crystal, space group, theory, result
monoclinic BaHI3O9, P21/c, r²SCAN + SOC, valence spin splitting 0.00 meV; valence spin splitting coefficient α 0.00 eV Å; conduction spin splitting 0.00 meV; conduction spin splitting coefficient α 0.00 eV Å
triclinic C21H16O2S, P1, r²SCAN + SOC, valence spin splitting 0.00 meV; conduction spin splitting 0.00 meV
BaTi2O5, Pnma, r²SCAN + SOC, valence spin splitting 0.00 meV; valence spin splitting coefficient α 0.00 eV Å; conduction spin splitting 0.00 meV; conduction spin splitting coefficient α 0.00 eV Å
cubic K2LiAsF6, Fm-3m, r²SCAN + SOC, valence spin splitting 0.00 meV; valence spin splitting coefficient α 0.00 eV Å; conduction spin splitting 0.00 meV; conduction spin splitting coefficient α 0.00 eV Å
K2H(BH4), Imm2, r²SCAN + SOC, valence spin splitting 0.00 meV; conduction spin splitting 0.00 meV
Nb2Sb2S7, Imm2, r²SCAN + SOC, valence spin splitting 24 meV; conduction spin splitting 0.00 meV; conduction spin splitting coefficient α 0.12 eV Å
tetragonal Ag5GaCl8, I-4, r²SCAN + SOC, valence spin splitting 5 meV; valence spin splitting coefficient α 0.06 eV Å; conduction spin splitting 0.00 meV
tetragonal Li2BaZrS4, I-42m, r²SCAN + SOC, valence spin splitting 0.00 meV; valence spin splitting coefficient α 0.06 eV Å; conduction spin splitting 31 meV
AgCuIn10S16, P-4m2, r²SCAN + SOC, valence spin splitting 0.00 meV; valence spin splitting coefficient α 0.11 eV Å; conduction spin splitting 0.00 meV
tetragonal Rb2YbCdAs2, P-4m2, r²SCAN + SOC, valence spin splitting 34 meV; conduction spin splitting 0.00 meV
tetragonal LaCuTe2, P-421m, r²SCAN + SOC, valence spin splitting 41 meV; conduction spin splitting 0.00 meV; conduction spin splitting coefficient α 0.06 eV Å
monoclinic C5H2N2O6U, C2/c, r²SCAN + SOC, valence spin splitting 0.00 meV; valence spin splitting coefficient α 0.00 eV Å; conduction spin splitting 0.00 meV; conduction spin splitting coefficient α 0.00 eV Å
orthorhombic RbNaPtS2, Cmc21, r²SCAN + SOC, valence spin splitting 30 meV; conduction spin splitting 21 meV
monoclinic K4GeO3(NH2)2, P21/c, r²SCAN + SOC, valence spin splitting 0.00 meV; valence spin splitting coefficient α 0.00 eV Å; conduction spin splitting 0.00 meV; conduction spin splitting coefficient α 0.00 eV Å
wolframite-type GaTaO4, P2/c, r²SCAN + SOC, valence spin splitting 0.00 meV; valence spin splitting coefficient α 0.00 eV Å; conduction spin splitting 0.00 meV; conduction spin splitting coefficient α 0.00 eV Å
monoclinic Rb3Ge2Br7, P21/c, r²SCAN + SOC, valence spin splitting 0.00 meV; valence spin splitting coefficient α 0.00 eV Å; conduction spin splitting 0.00 meV; conduction spin splitting coefficient α 0.00 eV Å
triclinic C13H13N3O2S, P-1, r²SCAN + SOC, valence spin splitting 0.00 meV; valence spin splitting coefficient α 0.00 eV Å; conduction spin splitting 0.00 meV; conduction spin splitting coefficient α 0.00 eV Å
hexagonal Y2(SeO3)3, P63/m, r²SCAN + SOC, valence spin splitting 0.00 meV; valence spin splitting coefficient α 0.00 eV Å; conduction spin splitting 0.00 meV; conduction spin splitting coefficient α 0.00 eV Å
trigonal RbPbScBr6, P-31c, r²SCAN + SOC, valence spin splitting 0.00 meV; valence spin splitting coefficient α 0.00 eV Å; conduction spin splitting 0.00 meV; conduction spin splitting coefficient α 0.00 eV Å
monoclinic Zn2P2Se6, C2/m, r²SCAN + SOC, valence spin splitting 0.00 meV; valence spin splitting coefficient α 0.00 eV Å; conduction spin splitting 0.00 meV; conduction spin splitting coefficient α 0.00 eV Å
tetragonal Ba4SiP4, P42/nmc, r²SCAN + SOC, valence spin splitting 0.00 meV; valence spin splitting coefficient α 0.00 eV Å; conduction spin splitting 0.00 meV; conduction spin splitting coefficient α 0.00 eV Å
NH4GaBP2O8(OH), P21/c, r²SCAN + SOC, valence spin splitting 0.00 meV; valence spin splitting coefficient α 0.00 eV Å; conduction spin splitting 0.00 meV; conduction spin splitting coefficient α 0.00 eV Å
orthorhombic Rb3VTe2S2, Fmm2, r²SCAN + SOC, valence spin splitting 15 meV; valence spin splitting coefficient α 0.08 eV Å; conduction spin splitting 0.00 meV; conduction spin splitting coefficient α 0.07 eV Å
rhombohedral BiInSe3, R3m, r²SCAN + SOC, valence spin splitting 140 meV; valence spin splitting coefficient α 1.0 eV Å; conduction spin splitting 140 meV; conduction spin splitting coefficient α 1.6 eV Å